Computed values

When benzoic acid adsorbed on bare TiN(100) (1.16 nm² cell) is calculated with RPBE//r²SCAN+rVV10 (remark: not checked against measurements), the energy change on adsorption of the intact molecule (negative if bound) is 0.32 eV. When substitutional F on the C site (FC) in 4H-SiC (on the 2b site with 4 Si neighbours at a mean 1.88 Å) is calculated with DFT-HSE06, the d_NN(F–Si) at q = -1 is 1.64 Å and the displacement of F from the lattice site in charge state -1 is 0.86 Å. When polar orthorhombic HfO₂ (space group 29) with a cation-site Ti fraction of 6.25% ((111) film at -1% biaxial strain, one quasi-random Hf30Ti2O64 cell, uniform polarization reversal with oxygen crossing the cation planes, through Pbcm) is calculated with HSE06 on r²SCAN+rVV10 geometries, the calculated E_gap (at the transition state) is 4.76 eV. We ran r²SCAN+rVV10 on the reaction O-HfCl3* + H2O2 → O-HfCl2(OOH)* + HCl (co-reactant's ligand exchange; following O-H* + HfCl4 → O-HfCl3* + HCl; the grafted Hf is bonded to one O and one OH of the surface) on α-cristobalite SiO₂(101) with single silanols (one OH per surface Si) at 4.9 per nm² (1.63 nm² cell) (remark: not checked against measurements) and found that its adsorption energy before reaction (negative if bound) is -1.03 eV, its overall reaction energy, from separated reactants to separated products is -0.01 eV, its reaction energy for the lowest-energy site found, between separated reactants and separated products is -0.08 eV, its reaction energy from separated reactants to adsorbed products, before desorption is -0.19 eV and its energy of desorption of the gaseous product is 0.17 eV. We ran B2GP-PLYP-D3(BJ)//ωB97X-D3(BJ) on the gas-phase dissociative ionization e⁻ + TiMeF2 → TiF2 + CH3⁺ + 2 e⁻ (remark: not checked against measurements) and found that its E_th (thermochemical, 0 K) is 12.48 eV. When an O atom (bonded to 1 In and 2 Zn; to 1 In and 3 Zn without the defect; 2.89 Å from the defect) at interstitial H (charge +1; as a hydroxyl; nearest metals In at 2.6 Å, In at 2.6 Å, Zn at 2.7 Å, Zn at 2.8 Å and Zn at 3.0 Å) in amorphous InZnO_x (In/Zn = 2/1) is calculated with LAK on r²SCAN geometries (remark: such values missed their lab check; a learned potential made the glass; includes a lasting rearrangement of the glass), the ¹⁷O C_Q is 3.79 MHz. We ran DFT-r2SCAN on an O atom (bonded to 3 In and 1 Zn; 3.23 Å from the defect) at interstitial H (charge -1; as a hydroxyl; nearest metals In at 2.6 Å, In at 2.6 Å, Zn at 2.7 Å, Zn at 2.8 Å and Zn at 3.0 Å) in amorphous In-Ga-Zn oxide (In:Ga:Zn = 2:1:2) (remark: not checked against measurements; a learned potential made the glass; it may ionize in a larger cell; metals trap two of the electrons, and in HSE06 such forms are almost never as stable as charge +1; includes a lasting rearrangement of the glass; without the cell's charged background, about 0.2 eV higher per unit of positive charge; with the core hole its sign may differ) and found that its initial-state contribution to the O 1s binding energy shift from the average over O atoms in the defect-free film is -0.08 eV and its defect-induced initial-state shift in the O 1s binding energy of the same atom is 0.00 eV. We ran DFT-r2SCAN on a regular Ga-O bond near the interface of amorphous Al2O3 on amorphous In3GaZn2O8 (0.4 Å into the amorphous Al2O3 from interface 1, total charge 0, reaction: Ga-O + NH3 → Ga-NH2 + H-O) (remark: one path at one site in one model; a doubtful saddle; no saddle lies above both ends; not checked against measurements) and found that its forward activation energy is 1.50 eV. We ran RPBE//r²SCAN+rVV10 on the etch reaction ZnF2(s) + Hacac(g) → ZnF(acac)(g) + HF(g) of ZnF₂ bulk (P42/mnm) (remark: only r2SCAN+rVV10 has a lab check's verdict) and found that its overall reaction energy, normalized per atom removed is 1.00 eV. We ran harmonic transition-state theory on r²SCAN+rVV10//rev-vdW-DF2 on the reaction Ir(acac)(CO)* → Ir(CO)* + acac* on Si-terminated IrSi(011) (axes b < a < c) (acac: acetylacetonate) (remark: the same calculation in rev-vdW-DF2 missed its lab check on barriers; the barrier may be far too high, as the path may not begin at the reactant's lowest pose) and found that its decadic logarithm of the forward rate coefficient in s⁻¹ at 200 °C is -5.5, its decadic logarithm of the forward rate coefficient in s⁻¹ at 300 °C is -2.0, its decadic logarithm of the forward rate coefficient in s⁻¹ at 400 °C is 0.5 and its lg(k_rev/s⁻¹) at 300 °C, site-normalised, unit coverages is 0.7. When an Al atom (bonded to 12 Ti at 2.84 to 3.14 Å; 4.1 Å into the electrode from the electrode's outer plane) in a stack of amorphous HfO2 between Ti3AlC(001) electrodes is calculated with LAK ΔSCF on r²SCAN geometries (remark: atoms' shifts narrowly missed their lab check; one small model of the interface; the stack's own moments are left out), the E_B(Al 2p) relative to E_F, calibrated to one measured peak is 72.19 eV. We ran DFT-HSE06 on AlB2-type TiB2 (P6/mmm) (r2SCAN structure) and found that its ρλ along the a axis at constant λ is 20.3 ×10⁻¹⁶ Ω m², its resistivity–mean free path product for transport along c, constant-λ approximation is 25.8 ×10⁻¹⁶ Ω m² and its constant-mean-free-path ρλ (harmonic mean over the three principal axes) is 21.9 ×10⁻¹⁶ Ω m². We ran PBEsol on HSE06 geometries on a N vacancy (VN) in sinoite (Si₂N₂O) (charge 0, spin 1/2, about C1 symmetry, nucleus: Si with 1 O at 1.62 Å and 2 N at 1.72 to 1.74 Å, with the most spin) (remark: a lower, rearranged state exists; the state is in doubt; the isotropic part lacks core polarization) and found that its ²⁹Si isotropic hyperfine coupling constant is -637 MHz and its ²⁹Si anisotropic hyperfine parameter b (with A∥ = a + 2b) is -40.2 MHz. When an O atom (bonded to 2 In and 1 Zn; 3.96 Å from the defect) at interstitial H (charge +1; as a hydroxyl; nearest metals Zn at 2.4 Å, Ga at 2.5 Å, In at 2.7 Å, Zn at 2.8 Å and Ga at 3.1 Å) in a-InGaZnO (In:Ga:Zn = 2:1:1) is calculated with DFT-r2SCAN (remark: not checked against measurements; a learned potential made the glass; without the cell's charged background, about 0.2 eV higher per unit of positive charge; with the core hole its sign may differ), the initial-state contribution to the O 1s binding energy shift from the average over O atoms in the defect-free film is -0.36 eV and the defect-induced initial-state shift in the O 1s binding energy of the same atom is -0.03 eV. We ran DFT-PBEsol on W cluster with 6 atoms on Ti(0001) (remark: the slab's magnetism may be an artefact; the same calculation in r2SCAN+rVV10 missed its lab check; reactions weren't searched for, so a lower one may exist) and found that its energy of a surface-bond-breaking form relative to the ground-state intact form is -0.49 eV. When gaseous Al(NH3) (name: amminealuminium) is calculated with B2GP-PLYP-D3(BJ)//ωB97X-D3(BJ) (remark: not checked against measurements; a structure keeps a stray imaginary mode), the vertical ionisation energy (VIE) is 4.85 eV, the IE_ad is 4.88 eV and the adiabatic electron affinity (AEA) with the anion as a loose complex of fragments is 0.01 eV. We ran DD-PBE0 on HSE06 geometries on N on Ge's site in diamond-cubic Ge (Fd-3m) (at the measured lattice, charge 0, spin 1/2, about C3v symmetry, nucleus: Ge with 1 N at 2.10 Å and 3 Ge at 2.50 Å, 3.44 Å from the atom with the most spin) (remark: probably depends on the cell's size; sensitive to the k-mesh; rough, as it's sensitive to the k-mesh; the isotropic part lacks core polarization) and found that its isotropic component of the germanium-73 hyperfine tensor is -0.73 MHz and its b(⁷³Ge) (hyperfine tensor with A∥ = a + 2b) is -2.02 MHz. We ran LAK on r²SCAN geometries on a Zn atom (bonded to 4 O; 3.56 Å from the defect) at interstitial H (charge -1; as a hydroxyl; nearest metals Ga at 2.5 Å, Zn at 2.7 Å, In at 3.0 Å, In at 3.2 Å and Zn at 3.6 Å) in a-InGaZnO₄ (remark: such values missed their lab check; a learned potential made the glass; metals trap two of the electrons, and in HSE06 such forms are almost never as stable as charge +1; includes a lasting rearrangement of the glass) and found that its ⁶⁷Zn C_Q is 37.0 MHz. We ran rev-vdW-DF2 on atomic B on the Al/Sc-terminated Al3Sc(111) surface (1.1 B atoms/nm², most stable site) and found that its lowest of three vibrational eigenfrequencies with only the B atom free to move is 266 cm^-1, its middle of the three vibrational frequencies of B (host atoms fixed) is 529 cm^-1 and its highest of the three vibrational frequencies of B (host atoms fixed) is 541 cm^-1. We ran CCSD(T)//ωB97X-D3(BJ) on the gas-phase dissociation GaMeF2 → GaMeF + F (remark: not checked against measurements) and found that its BDE at 0 K is 5.59 eV. We ran PBEsol with a finer k-mesh on r²SCAN+rVV10 geometries on a ferroelectric Pca2_1 Hf₀.₅Zr₀.₅O₂(111) film sandwiched between Ru(0001) electrodes under short-circuit conditions (6 cation planes thick, ordered alloy, hcp Ru strained to fit the film, abrupt single-domain model, polarization counted from cubic fluorite, with La in place of all the outermost cations and 1/2 O removed for each outermost cation at its top interface, at the top electrode) (remark: the same calculation in r2SCAN+rVV10 missed its lab check; includes any change in the interface's bonding) and found that its Φ_n(P away from electrode) − Φ_n(P toward electrode) is 0.24 eV. When a 2-atom Mo cluster on Cu(111) (lowest form found, unreacted with the surface) is calculated with DFT-PBEsol (remark: the same calculation in r2SCAN+rVV10 missed its lab check), the E_b = [n E_adatom/slab − E_cluster/slab − (n − 1) E_slab]/n is 1.72 eV, the adatom detachment energy (one atom, final state an isolated adatom) is 3.44 eV, the formation energy per atom with respect to bulk metal is 2.53 eV and the binding energy per atom relative to free atoms (positive = bound) is 4.59 eV. We ran r²SCAN+rVV10 on MoF₆ adsorbed on a freestanding MoS₂ monolayer with one S vacancy per 16 top-layer S sites (coverage 0.72 per nm², intact) (remark: the gap nearly closes, so it's sensitive to the cell and method) and found that its nearest nonbonded approach of adsorbate F to surface Mo is 3.57 Å and its largest Mo-F bond length change upon adsorption is 0.019 Å. We ran PBE0-D3(BJ)//ωB97X-D3(BJ) on the gas-phase dissociative ionization e⁻ + Ga(EtCp)Me2 → GaMe2 + EtCp⁺ + 2 e⁻ (remark: not checked against measurements; a ground state's spin is unsure) and found that its E_th (thermochemical, 0 K) is 10.67 eV.